We ran transition-state theory on r2SCAN+rVV10 on bis(cyclopentadienyl)cobalt adsorbed on a full inhibitor layer of bis(dimethylamino)dimethylsilane (bound by SiMe2(NMe2)2 + H* → SiC4H12N* + C2H7N; 2.1 per nm²), less one molecule per cell, on amorphous SiO2 with 4.1×10¹⁴ OH/cm² (1.45 nm² periodic slab, gas held at 10 Pa) (remark: not checked against measurements; one patch of a glass that a learned potential made; the reference layer relaxed to a lower form; the slab has a lower form; with estimated vibrations) and found that its log10 θ_mol,eq (fractional, non-reactive) at 250 °C is -6.6.